DFT results

compound, symmetry, system, method, calculated smallest direct gap [eV]
MgLuNO, Pmc2_1, on the lattice of MgLaNO, DFT (PBEsol), 1.562